Simulation summary

Al2SiO5 (Cmcm) by DFT (PBEsol) -> energy of formation -2.9 eV per atom [lab value: Al2SiO5 (sillimanite, Pnma): formation enthalpy = -2587.8 kJ/mol (298 K)]
SrB2SiS6 (No. 1) by HSE06 hybrid DFT (remark: doubtful: it includes the strain energy of another functional's geometry) -> energy of formation -0.9 eV per atom
Pd4Ca2SiGeSb2 (No. 38) by vdW-DF-cx (remark: doubtful: it includes the strain energy of another functional's geometry) -> energy of formation -0.7 eV per atom
InBF4 (No. 121) by r2SCAN meta-GGA -> energy of formation -2.7 eV per atom
Al2ZnSe4 (No. 121) by r2SCAN+rVV10 -> energy of formation -1.0 eV per atom
A15 V3Ge (Pm-3n) by DFT-LDA -> energy of formation -0.4 eV per atom [lab value: formation enthalpy = -141.2 kJ/mol (cubic, 298 K)]
GaIn5As6 (No. 115) by r2SCAN meta-GGA -> energy of formation -0.4 eV per atom
Al3BP3Sb (No. 156) by RPA@r2SCAN -> energy of formation -0.3 eV per atom